Q: What does LDA give for L21 AlHfNi2?
A: The modulus of elasticity in shear is 48 GPa and the E is 132 GPa.

Task: estimate the r2SCAN result for cubic Bi3Ca4 [No. 220].
Answer: modulus of elasticity in shear 18 GPa and E 46 GPa

Q: What does r2SCAN+U give for monoclinic MgI2O6 [No. 4]?
A: The modulus of elasticity in shear is 23 GPa and the E is 57 GPa.

Task: estimate the r2SCAN result for Ba2Sr2CaTi5O15 [Pm].
Answer: modulus of elasticity in shear 66 GPa and E 169 GPa

Task: estimate the r2SCAN result for tetragonal VTi2Ge2 [No. 127].
Answer: modulus of elasticity in shear 96 GPa and E 235 GPa

Task: estimate the r2SCAN result for beta-Zn3As2O6.
Answer: modulus of elasticity in shear 18 GPa and E 45 GPa

Task: estimate the r2SCAN result for orthorhombic RuYB2 [No. 62].
Answer: modulus of elasticity in shear 115 GPa and E 288 GPa

Q: What does r2SCAN give for hexagonal NbN [No. 189]?
A: The modulus of elasticity in shear is 177 GPa and the E is 444 GPa.
In experiments on NbN (phase not stated), the shear modulus is 156 GPa (isotropic average). In experiments on NbN (ε, hexagonal, P63/mmc), the Young's modulus is 480 GPa.